Formula & Space group & Case & Theory & Remark & Result \\
\hline
vanadium selenide V₂Se₃ & C2/m & uniaxially strained by -0.8% along [010] & vdW-DF-C09 & doubtful: the average over energy may be far from the value at the Fermi level itself, and can even change the other way & D(E) averaged from about 0.2 eV below to about 0.2 eV above E_F 0.411 states/eV per atom \\
HfTiBr6 & P-31m & +3% biaxial strain in the (11-20) plane & rev-vdW-DF2 & - & D(E) averaged from about 0.2 eV below to about 0.2 eV above E_F 0.771 states/eV per atom; spin polarization around the Fermi energy 83.19 %; direction-averaged in-plane stress σ_ip (positive for tension) 1.289 GPa \\